DFT (r2SCAN) run on Mg4CdS5 (P3m1) (remark: signs depend on the cell's orientation) finished: frequency-doubling coefficient d22 = -1.41 pm/V, frequency-doubling coefficient d31 = 1.29 pm/V, frequency-doubling coefficient d33 = -1.00 pm/V
DFT (r2SCAN) run on HgBeTe2 (Pmc21) (remark: signs depend on the cell's orientation) finished: frequency-doubling coefficient d33 = 113 pm/V, frequency-doubling coefficient d32 = -58.9 pm/V, frequency-doubling coefficient d31 = -39.7 pm/V
DFT (r2SCAN) run on Zn4BeS5 (I-4m2, No. 119) (remark: signs depend on the cell's orientation) finished: frequency-doubling coefficient d31 = -7.67 pm/V
DFT (r2SCAN) run on W2MoSe4S2 (P3m1) (remark: signs depend on the cell's orientation) finished: frequency-doubling coefficient d22 = -19.6 pm/V, frequency-doubling coefficient d33 = -4.24 pm/V, frequency-doubling coefficient d31 = 3.47 pm/V
DFT (r2SCAN) run on Sr2Zn2O2TeSe (P3m1, No. 156) (remark: signs depend on the cell's orientation) finished: frequency-doubling coefficient d33 = 5.84 pm/V, frequency-doubling coefficient d31 = 2.07 pm/V, frequency-doubling coefficient d22 = 1.42 pm/V
DFT (r2SCAN) run on LiGaSiO4 (Pna21, No. 33) (remark: signs depend on the cell's orientation) finished: frequency-doubling coefficient d32 = -0.27 pm/V, frequency-doubling coefficient d33 = 0.27 pm/V, frequency-doubling coefficient d31 = -0.15 pm/V
DFT (r2SCAN) run on CaMgSnF6 (P312, No. 149) (remark: signs depend on the cell's orientation) finished: frequency-doubling coefficient d22 = -0.56 pm/V
DFT (r2SCAN) run on In4P6N12S (Cm, No. 8) (remark: signs depend on the cell's orientation) finished: frequency-doubling coefficient d33 = 9.67 pm/V, frequency-doubling coefficient d31 = 9.62 pm/V, frequency-doubling coefficient d11 = 7.48 pm/V, frequency-doubling coefficient d13 = 4.79 pm/V, frequency-doubling coefficient d32 = 3.88 pm/V, frequency-doubling coefficient d12 = -2.70 pm/V
DFT (r2SCAN) run on Si3As4 (P-43m, No. 215) (remark: signs depend on the cell's orientation) finished: frequency-doubling coefficient d14 = 183 pm/V
DFT (r2SCAN) run on Ge3Te2Se (P3m1) (remark: signs depend on the cell's orientation) finished: frequency-doubling coefficient d31 = -1563 pm/V, frequency-doubling coefficient d22 = 1428 pm/V, frequency-doubling coefficient d33 = -81.8 pm/V
DFT (r2SCAN) run on SrCaMo2O8 (I-4m2, No. 119) (remark: signs depend on the cell's orientation) finished: frequency-doubling coefficient d31 = -0.24 pm/V
DFT (r2SCAN) run on SrLa5F17 (P1, No. 1) (remark: signs depend on the cell's orientation) finished: frequency-doubling coefficient d32 = 0.19 pm/V, frequency-doubling coefficient d31 = -0.15 pm/V, frequency-doubling coefficient d33 = -0.14 pm/V, frequency-doubling coefficient d12 = 0.05 pm/V, frequency-doubling coefficient d13 = 0.04 pm/V, frequency-doubling coefficient d23 = -0.02 pm/V
DFT (r2SCAN) run on Rb2Se3 (Cmc21) (remark: signs depend on the cell's orientation) finished: frequency-doubling coefficient d31 = -196 pm/V, frequency-doubling coefficient d33 = -195 pm/V, frequency-doubling coefficient d32 = -6.20 pm/V
DFT (r2SCAN) run on 10H-zinc sulfide (remark: signs depend on the cell's orientation) finished: frequency-doubling coefficient d33 = 11.5 pm/V, frequency-doubling coefficient d31 = -5.44 pm/V
DFT (r2SCAN) run on Cu2ZnTiS4 (I-42m, No. 121) (remark: signs depend on the cell's orientation) finished: frequency-doubling coefficient d14 = -65.8 pm/V
DFT (r2SCAN) run on YCuSc4S8 (R3m) (remark: signs depend on the cell's orientation) finished: frequency-doubling coefficient d33 = 63.8 pm/V, frequency-doubling coefficient d31 = -30.5 pm/V, frequency-doubling coefficient d22 = 27.1 pm/V